DFT results

crystal & symmetry & case & theory & remark & result \\
\hline
Sc2Fe3Si & P63/mmc & (11-22) surface & DFT (r2SCAN) & - & surface energy 2.03 J/m2 \\
Ba$_{2}$Ti$_{6}$O$_{11}$N$_{2}$ & Cm & - & r2SCAN+rVV10 & - & work of adhesion to Ag(111) by r2SCAN+rVV10 0.56 J/m²; wetting ratio with Ag(111) by r2SCAN+rVV10 0.24 \\
Pm-3m SrTiO3(110) on Fm-3m CaF2(110) & - & - & r2SCAN+rVV10 with HSE06 band edges & - & valence offset (film less substrate) 3.13 eV; conduction offset (film less substrate) -3.03 eV \\
Pna2$_{1}$ MgSiN$_{2}$ (100) on Pnna BiTaO$_{4}$ (110) & - & - & r2SCAN+rVV10 & - & work of separation 2.32 J/m²; shortest distance across 1.66 Å; interface dipole 0.430 eV \\
Zn0.375Cd0.625Se/Cd0.6875Mg0.3125S0.875Se0.125 on InP(001) & - & - & HSE06 + SOC & - & electron barrier from the first layer into the second 0.226 eV; hole barrier from the first layer into the second 0.671 eV; calculated first layer's gap 1.62 eV; calculated second layer's gap 2.52 eV \\
P2$_{1}$3 CoSi (110) on I-42d ZnSiAs$_{2}$ (110) & - & - & r2SCAN+rVV10 & this method failed a lab check: work of separation & work of separation 1.57 J/m² \\
Pm-3m YPt3(100) on Pm-3m BaZrO3(100) & - & - & r2SCAN+rVV10 & this method failed a lab check: work of separation & work of separation 2.28 J/m² \\
P63/mmc LaSeF(10-10) on P-4m2 Si3Ge(210) [diamond structure (310)], fit 2 & - & - & r2SCAN+rVV10 with HSE06 band edges & - & valence offset (film less substrate) -1.71 eV; conduction offset (film less substrate) -0.0870 eV \\
ordered Hf$_{0.25}$Ti$_{0.75}$ & P6$_{3}$/mmc & - & DFT (r2SCAN) & - & formation energy 0.03 eV/atom \\
GaN/amorphous B$_{0.6}$Lu$_{0.4}$O$_{1.5}$ interface & - & - & dielectric-dependent PBE0 & a learned potential made the glass & calculated insulator gap 7.64 eV \\
Pm-3m HoTl (110)/P2$_{1}$ HfZrO$_{4}$ (10-2) [ferroelectric hafnia (210)] interface & - & - & r2SCAN+rVV10 with HSE06 band edges & this method failed a lab check: a barrier's change between two metals on one substrate; 4f levels left out & electron barrier 1.17 eV; hole barrier 4.55 eV \\
Y3Si5 on InGaAs2(001) & - & - & r2SCAN with HSE06 band edges & this method failed a lab check: a barrier's change between two contacts on one III–V crystal; this method failed a lab check: a barrier's change between two nitrides or other such compounds on Si or Ge & electron barrier -0.361 eV; hole barrier 0.880 eV \\
Fm-3m LaMg$_{3}$ (111) on P2$_{1}$/c La$_{2}$SiO$_{5}$ (010) & - & - & r2SCAN+rVV10 & this method failed a lab check: work of separation & work of separation 1.45 J/m² \\
P4/mmm TaRu (101)/F-43m GaP (110) interface & - & - & r2SCAN+rVV10 with HSE06 band edges & this method failed a lab check: a barrier's change between two metals on one substrate & electron barrier 0.810 eV; hole barrier 1.40 eV \\
rock salt-type LiF (001)/Sb (0001) interface & - & - & r2SCAN+rVV10 & - & spacing 3.57 Å \\
Hf$_{3}$Rh/amorphous SiO$_{2}$ interface & - & - & r2SCAN with HSE06 band edges & a learned potential made the glass; doubtful & hole barrier 5.53 eV \\
P-3m1 La2O3(0001) on C2/c Lu2SiO5(10-1) & - & - & r2SCAN+rVV10 with HSE06 band edges & - & valence offset (film less substrate) 0.834 eV; conduction offset (film less substrate) -0.409 eV \\
GaN/amorphous Al$_{0.6}$La$_{0.4}$O$_{1.5}$ interface & - & - & dielectric-dependent PBE0 & a learned potential made the glass & calculated insulator gap 6.32 eV \\
Fm-3m KCl (100) on R-3c IrF$_{3}$ (10-11) & - & - & r2SCAN+rVV10 & - & work of separation 0.879 J/m²; shortest distance across 2.26 Å; interface dipole -1.64 eV \\
P4/nmm SnO (001) on P-4m2 InGaSb$_{2}$ (100) [zincblende (110)] & - & - & r2SCAN+rVV10 & - & work of separation 0.233 J/m²; shortest distance across 3.74 Å; interface dipole -0.0104 eV \\
Pm-3m PrHg(110) on F-43m CdTe(110) & - & - & r2SCAN+rVV10 & this method failed a lab check: work of separation & work of separation 1.24 J/m² \\
Al$_{3}$W/amorphous ZrO$_{2}$ interface & - & - & DFT (r2SCAN) & a learned potential made the glass & work function of the parted electrode 4.16 eV; unrelaxed work of separation 1.98 J/m² \\
P6$_{3}$/mmc Co (10-11)/Pnma ScAlO$_{3}$ (110) interface & - & - & r2SCAN+rVV10 with HSE06 band edges & this method failed a lab check: a barrier's change between two metals on one substrate & electron barrier 2.34 eV; hole barrier 4.20 eV \\
C14 Ti$_{2}$Ni$_{3}$Si & - & compare: mixture & PBEsol against the same mixture relaxed again & - & energy in PBEsol above the mixture of its competing phases 24 meV per atom \\
CaZn$_{2}$As$_{2}$ & P-3m1 & - & derived from HSE06 and from an estimate of the branch point (r2SCAN) & - & shifted height of the branch point above the valence-band top 0.269 eV \\
junction between AlGaN (Al content 18.75%) and AlGaN (Al content 37.5%) on Al$_{0.1875}$Ga$_{0.8125}$N(0001) & - & - & HSE06 + SOC & - & electron barrier from the first layer into the second 0.207 eV; calculated first layer's gap 3.60 eV; calculated second layer's gap 3.96 eV \\
Fm-3m CaO(100) on Pnma Ca2Si(001) & - & - & r2SCAN+rVV10 & - & work of separation 0.560 J/m²; shortest distance across 2.37 Å; interface dipole -1.47 eV \\
Pnma ThSe$_{2}$ (101)/P4mm BaTiO$_{3}$ (210) heterostructure, lattice match 3 & - & - & r2SCAN+rVV10 with HSE06 band edges & - & valence offset (film less substrate) 2.31 eV; conduction offset (film less substrate) 0.0728 eV \\
Fm-3m Au (111) on P6$_{3}$/mmc TlInS$_{2}$ (0001) & - & - & r2SCAN+rVV10 & - & shortest distance across 2.86 Å; interface dipole 1.41 eV \\
P4/nmm SnO(001) on Fm-3m AgCl(100) & - & - & r2SCAN+rVV10 & - & work of separation 0.722 J/m²; shortest distance across 2.75 Å; interface dipole -1.09 eV \\
Pm-3m Cu$_{3}$Au (100) on Fm-3m TbN (100) & - & - & r2SCAN+rVV10 & - & shortest distance across 1.91 Å; interface dipole 1.58 eV \\
P2$_{1}$3 RuSi (100) on Pn-3m SiC$_{2}$N$_{4}$ (100) & - & - & r2SCAN+rVV10 & - & shortest distance across 2.01 Å; interface dipole -2.60 eV \\